We ran AM05 on IrTaO4 [P2/c] and found that its theoretical VBM–CBM gap is 0.40 eV.
We ran hybrid DFT (HSE06) on Mg5Ag6In [Immm] and found that its theoretical VBM–CBM gap is 0.00 eV.
We ran TPSSh on Mg5HgSTe5 [Pmm2] and found that its theoretical VBM–CBM gap is 2.08 eV.
We ran HSEsol on PbGe7 [P-4m2] and found that its theoretical VBM–CBM gap is 0.00 eV.